DFT-PBEsol run on SnGe in F-43m, at 4 GPa (remark: doubtful) finished: density of electronic states g(E) within roughly 0.2 eV on either side of the Fermi level = 0.024 states/eV per atom